| Compound | System | Method | Remark | Ground-state Bader charge of Ru [e] | Final-state Bader charge of Ru, including the core-hole charge [e] | Peak-to-peak variation of the initial-state ruthenium 3d5/2 shift among like atoms [eV] |
|---|---|---|---|---|---|---|
| Ru(0001) (clean surface) | surface Ru atom (bonded to 9 Ru, and to Cl of the adsorbate; level with the adsorbate-free surface's top heavy atom; one of 9 alike) beside the adsorbed product of the step MoCl5 → MoCl4* + Cl*, coverage 0.99 per nm² | r²SCAN on r²SCAN+rVV10 geometries | the product may have lower forms | 0.09 | -0.20 | 0.17 |